Calculated properties

interstitial molecular N2 in amorphous indium zinc oxide (In:Zn = 2:1), vs. gas-phase N2, Fermi level set to the CB edge, site by a void, relaxed structure for q = 0: N2 molecule, r(N–Zn) = 2.32 Å at one end, no N–metal bond at the other; r2SCAN (remark: a learned potential made the glass; not checked against measurements; without dispersion; one site in one model); defect formation energy, q = 0: 1.05 eV
F dopant at the O site of amorphous Ga-Zn-O with cation ratio Ga:Zn = 1:5, O site, host d(O–Zn) = 1.82, 2.05, 2.12, 2.18 Å, EF = E_CBM, μ = ½E(F2) and ½E(O2); r2SCAN (remark: a learned potential made the glass; not checked against measurements; one site in one model; in a larger cell the conduction band may take its electrons); defect formation energy, q = -1: -0.14 eV